Simulation summary

H interstitial in amorphous InGaZnO4 (cooling rate 3 K/ps), mean over 4 sites with 2 Zn around the site by HSE06 (remark: a learned potential made the glass; not checked against measurements; in r2SCAN it would probably ionise first at some sites) -> lowest saddle-point energy relative to the initial site for one H hop between metals, q = -1 0.70 eV